Simulation summary

At the r2SCAN+rVV10 level, Li3ScTi4Co2Ni3Ge5 (space group P1) shows a bulk modulus B$_{0}$ of 145 GPa.